Simulation summary

orthorhombic ReMoW2S8 (space group Pmm2), -0.75% uniaxial strain along [100] / PBE+D3(BJ) / volume 17 Å³ per atom
Bi2Se2Te, freestanding sheet, +0.75% biaxial strain in its plane / HSE06@PBE / ionization potential 6.3 eV